Crystal & Space group & Method & N(E) within ~0.2 eV of EF [states/eV per atom] & Average vF [10⁵ m/s] & Direction-averaged ωp [eV] & Product of resistivity and electron mean free path, averaged over directions [10⁻¹⁶ Ω m²] \\
\hline
TiNbCN & Pmm2 & r2SCAN meta-GGA & 0.648 & 2.779 & 3.796 & 11.48 \\